## AlGa4N4P (R3m, #160)
HSE12s results
calculated E_gap: 0.00 eV

## AuCu6Zn (P4/mmm, #123)
TPSS results
average DOS within approximately ±0.2 eV of the Fermi level: 0.262 states/eV per atom

## SrZrP2O8 (C2/m)
DFT (PBEsol) results
volume: 13.9 Å³/atom

## Ir7Ti (Fm-3m, #225), -1% equibiaxial strain in (001)
r2SCAN meta-GGA results
volume: 14.1 Å³/atom